DFT results

Ti 2-mer on clean Si(100) reconstructed p(2×2) with buckled dimers, lowest form found, unreacted with the surface by HSE06+D3(BJ)//r2SCAN+rVV10 (remark: the same calculation in r2SCAN+rVV10 missed its lab check; may include a change of the surface itself; an atom lies within the surface; rests on an intact structure that is metastable against reacting with the surface; the program warned about an electronic state; the flat form isn't level) => cluster binding energy per atom vs. separated adatoms on the surface (positive = bound) -0.12 eV, energy cost of splitting off one atom as an isolated adatom -0.24 eV, E_b/n relative to isolated gas-phase atoms (positive = bound) 4.41 eV
Ru4 adsorbed on NH2-terminated α-cristobalite SiO2(101) with 4.9 groups per nm², lowest form found, unreacted with the surface by DFT (PBEsol) (remark: the same calculation in r2SCAN+rVV10 missed its lab check; may include a change of the surface itself; an atom lies within the surface; includes the cost of raising sunken adatoms to the surface; the surface is metastable, as it has a lower form; the flat form isn't level) => cluster binding energy per atom vs. separated adatoms on the surface (positive = bound) 1.05 eV
W_6/TiN(100) (clean surface), lowest form found, unreacted with the surface by DFT (PBEsol) (remark: the same calculation in r2SCAN+rVV10 missed its lab check; a larger cell may hold a lower, longer shape) => cluster binding energy per atom vs. separated adatoms on the surface (positive = bound) 2.77 eV, energy cost of splitting off one atom as an isolated adatom 3.24 eV, formation energy per metal atom (reference: bulk metal) 2.33 eV, E_b/n relative to isolated gas-phase atoms (positive = bound) 6.81 eV, splitting energy into 4-atom + 2-atom adsorbed clusters 3.27 eV, splitting energy into 3-atom + 3-atom adsorbed clusters 5.07 eV